Calculated properties

OH-terminated amorphous SiO₂ (4.1 OH nm⁻²), MoO2Cl2 adsorbed on a full inhibitor layer of HCOOH (bound by HCOOH + OH* → CHO2* + H2O; 4.1 per nm²), in-plane cell area 1.45 nm² by r2SCAN+rVV10 (remark: not checked against measurements; one patch of a glass that a learned potential made; the slab has a lower form) => molecular adsorption energy (negative if bound) -0.96 eV
bare W(110) surface, (1,3-cyclohexadiene)(p-cymene)ruthenium adsorbed, in-plane cell area 1.13 nm² by rev-vdW-DF2//r2SCAN+rVV10 (remark: this method missed its lab check on desorption; crowded by its periodic images; the adsorbed molecule has a nearly broken bond) => molecular adsorption energy (negative if bound) -4.02 eV
bare Ru(0001) surface, tricarbonyl(1,3-cyclohexadiene)ruthenium adsorbed on a full inhibitor layer of pyridine (bound by pyridine → pyridine*; 2.5 per nm²), less one molecule per cell,, in-plane cell area 1.57 nm² by optB88-vdW//r2SCAN+rVV10 (remark: not checked against measurements) => molecular adsorption energy (negative if bound) -3.20 eV
OH-terminated amorphous HfO₂ (6.7 OH nm⁻²), tetrakis(ethylmethylamido)hafnium adsorbed, in-plane cell area 1.19 nm² by ωB97M-V//r2SCAN+rVV10 (remark: not checked against measurements; a lower, reacted state exists; crowded by its periodic images; includes a rearrangement of the surface; one patch of a glass that a learned potential made) => molecular adsorption energy (negative if bound) -2.36 eV
noncrystalline Al₂O₃ having OH at an areal density of 7.2 per nm², plus the surface species produced by Ru(dmbd)(CO)₃ → Ru(dmbd)(CO)₂* + CO, H2 adsorbed, in-plane cell area 1.11 nm² by optB88-vdW//r2SCAN+rVV10 (remark: not checked against measurements; one patch of a glass that a learned potential made; the slab has a lower form) => molecular adsorption energy (negative if bound) -0.14 eV
a-Si₃N₄ slab terminated by NH₂ (4.3 nm⁻²) and NH (4.3 nm⁻²), tricarbonyl(trimethylenemethane)ruthenium adsorbed on a full inhibitor layer of butylamine (bound by BuNH2 → C4H11N*; 1.7 per nm²), less one molecule per cell,, in-plane cell area 1.16 nm² by ωB97M-V//r2SCAN+rVV10 (remark: not checked against measurements; one patch of a glass that a learned potential made; the slab has a lower form) => molecular adsorption energy (negative if bound) -0.81 eV
bare Mo(110) surface, MoCl5 adsorbed on a full inhibitor layer of phenol (bound by phenol → C6H5O* + ½ H2; 2.6 per nm²), less one molecule per cell,, in-plane cell area 1.54 nm² by rev-vdW-DF2//r2SCAN+rVV10 (remark: not checked against measurements) => molecular adsorption energy (negative if bound) -5.74 eV
NH-covered TiN(111) with one group on every site that the next nitrogen layer would occupy, RuO4 adsorbed, in-plane cell area 0.93 nm² by optB88-vdW//r2SCAN+rVV10 (remark: not checked against measurements; a structure isn't fully relaxed; includes a rearrangement of the surface) => molecular adsorption energy (negative if bound) -2.45 eV